First-principles data

| Crystal | Symmetry | System | Theory | Remark | Result |
|---|---|---|---|---|---|
| Ca₂LaAg₂Ge₂ | R3̄m | - | PBEsol | - | elastic stiffness constant C33 43.92 GPa; elastic stiffness constant C44 36.21 GPa; Poisson's ratio (Voigt–Reuss–Hill average) 0.206; longitudinal acoustic velocity (polycrystalline average) 4.039 km/s; aggregate shear-wave velocity VS 2.458 km/s; Debye characteristic temperature from elastic data 281.3 K |
| LaCoBC | P4/nmm | neutral carbon self-interstitial (Cᵢ), 32-site supercell | HSE06 | - | electronic DOS in a window of about ±0.4 eV centered on the Fermi energy 0.202 states/eV per atom; spin polarisation near the Fermi level -7.84 %; net magnetic moment of the simulation cell (spin only) 9.984 μB; max. atomic spin moment ms 1.510 μB |
| NaCuZrS₃ | Cmcm | manganese substitutional on copper (MnCu), substituted fraction x = 1/6 | r2SCAN | - | a 3.709 Å; cell parameter along the b axis 13.00 Å; unit-cell parameter c 9.841 Å; ⟨dNN⟩ (dopant site, 4-fold coordination) 2.325 Å; change in average atomic volume 0.935 % |
| InAl₂NP₂ | I4̄m2 | - | PBEsol | without LO-TO splitting | top zone-centre optical mode 483 cm^-1 |
| CsLuTe₂ (112̄0) | P6₃/mmc | t_film = 6.6 Å | PBEsol | - | calculated smallest direct gap 1.081 eV |
| ordered Ga₀.₈Al₀.₂As₀.₂Sb₀.₈ | Cm | neutral missing gallium atom (VGa) (site 2 of 4), 30-site supercell | LDA | - | calculated occupied-unoccupied gap 0.000 eV |
| orthorhombic copper metagermanate | - | antimony substitutional on germanium (SbGe), x_Sb = 25% | PBEsol+SOC | not the ground state | net magnetic moment of the simulation cell (spin only) 1.038 μB; max. atomic spin moment ms 0.177 μB; maximum magnitude of the site-projected orbital moment 0.019 μB |
| SrAgIn (101̄0) | P6̄2m | t_film = 6.7 Å | r2SCAN+SOC | - | calculated E_gap 0.00 eV |
| ZrCo₃B₂ | R3̄m | titanium substitutional on zirconium (TiZr) (site 1 of 2), substituted fraction x = 1/6 | r2SCAN+rVV10+SOC | - | energy of substitution 0.20 eV |
| TaNiSi (101̄0) | P6̄2m | t_film = 15.9 Å | BEEF-vdW | doubtful: it includes the strain energy of another functional's geometry | surface energy γ 2.82 J/m² |
| LaNi₄Zn₂ (100) | I4/mmm | t_film = 9.3 Å | HSE03 | - | electronic DOS in a window of about ±0.2 eV centered on the Fermi energy 0.473 states/eV per atom |
| germanium ditelluride (GeTe₂) | I4̄ | gallium substitutional on germanium (GaGe), substituted fraction x = 1/10 | rev-vdW-DF2 | doubtful: it includes the strain energy of another functional's geometry | energy of substitution -0.59 eV |
| La₃ScLu₄S₁₂ | Pm | - | PET-OMAD-S (machine-learned potential) | - | aggregate shear-wave velocity VS 1.755 km/s; Debye characteristic temperature from elastic data 207.2 K |
| dinickel germanide (Ni₂Ge) | P6̄2m | - | PBEsol | - | volume per atom 11.5 Å^3/atom |
| Ru₂RhAl₃ | P3̄m1 | - | PET-OMat-S (machine-learned potential) | - | ΔHf -0.81 eV/atom |
| Na₅H₄F (100) | C2/m | t_film = 9.7 Å | MS-B86bl | doubtful: it includes the strain energy of another functional's geometry | surface energy γ 0.68 J/m² |
| Au₂Sn | I4/mmm | - | r2SCAN+SOC | - | electronic DOS in a window of about ±0.2 eV centered on the Fermi energy 0.285 states/eV per atom; ⟨vF⟩ 10.83 10⁵ m/s |
| Au₂Cu (101̄0) | P6̄2m | t_film = 13.0 Å | r2SCAN+D3(BJ) | - | surface energy γ 1.54 J/m² |
| La₂PdAs (001) | Cmcm | t_film = 4.4 Å | PBEsol | - | WF 2.88 eV |
| Sr₂MgS₂Br₂ | I4/mmm | - | PET-MAD-S 1.6 (machine-learned potential) | - | volume per atom 27.0 Å^3/atom |
| Zr5Te4 | I4/m | Mg substituting for Zr (7-fold site), 1 in 15 | PBEsol | - | energy of substitution 1.24 eV |
| Ag₆Al (001) | C2/m | t_film = 12.6 Å | HSE06 | - | calculated E_gap 0.00 eV |
| CaZnAsH | R3̄m | - | PET-OMat-S (machine-learned potential) | - | K0 54 GPa |
| Ti3Cu4Ge2 | P31m | - | BEEF-vdW | - | electronic DOS in a window of about ±0.4 eV centered on the Fermi energy 0.563 states/eV per atom |
| SrY₂Sn₉ | P4/mmm | scandium substitutional on yttrium (ScY), substituted fraction x = 1/4 | PBEsol | - | energy of substitution 0.66 eV |
| ScPdGa (001) | Pnma | t_film = 11.2 Å | LDA | doubtful: it includes the strain energy of another functional's geometry | surface energy γ 2.13 J/m² |
| TaRh2 | Cmmm | - | LDA | - | electronic DOS in a window of about ±0.2 eV centered on the Fermi energy 0.508 states/eV per atom |
| AuSn₄ (110) | I4₁/a | t_film = 8.8 Å | BEEF-vdW | doubtful: it includes the strain energy of another functional's geometry | surface energy γ 0.40 J/m² |
| germanium (Ge) | P3̄m1 | molybdenum on a lattice site (MoGe), substituted fraction x = 1/36 | PET-OMat-S+D3(BJ) (machine-learned potential) | - | energy of substitution 3.20 eV |
| Co₄Pd (101̄1) | P3̄m1 | t_film = 8.8 Å | r2SCAN | - | WF 4.60 eV |
| ordered Ga₀.₅Al₁.₅NP | Cm | - | r2SCAN | - | a 13.02 Å; cell parameter along the b axis 3.463 Å; unit-cell parameter c 5.993 Å; ρ_calc 3.329 g/cm³; average nearest-neighbor distance 2.039 Å; β (conventional cell) 117.4 ° |
| ordered Fe₃Si₀.₇₅Ge₀.₂₅ | Pm3̄m | - | MS2 | doubtful: the cells may be in different spin or electronic states, so their differences needn't come from the stated change | magnetization M 1.00 μ_B/atom |